{"compound": "bare TiN(100) versus amorphous Si3N4 with 4.3 NH2 and 4.3 NH per nm²", "system": "initial uptake of (benzene)(1,3-cyclohexadiene)ruthenium with no inhibitor, precursor at 10 Pa", "method": "transition-state theory on optB88-vdW//r2SCAN+rVV10 (no better than guessing on published processes)", "remark": "r2SCAN+rVV10 missed its lab check on sticking probabilities; first steps on ideal surfaces, not a film's selectivity; one patch of a glass that a learned potential made; the limits are for a further step that takes 1 s or no time; the slab has a lower form; this approach missed its lab check on selectivity; uptake on Si3N4 may be too low; uptake on TiN(100) may be too high", "lower limit of the base-10 logarithm of the rate of uptake on TiN(100) relative to that on Si3N4 at 150 °C": 11.7, "lower limit of the base-10 logarithm of the rate of uptake on TiN(100) relative to that on Si3N4 at 250 °C": 10.4, "lower limit of the base-10 logarithm of the rate of uptake on TiN(100) relative to that on Si3N4 at 350 °C": 9.5, "upper limit of log10 of the uptake rate on TiN(100) over that on Si3N4 at 150 °C": 17.1, "upper limit of log10 of the uptake rate on TiN(100) over that on Si3N4 at 250 °C": 17.5, "upper limit of log10 of the uptake rate on TiN(100) over that on Si3N4 at 350 °C": 16.9}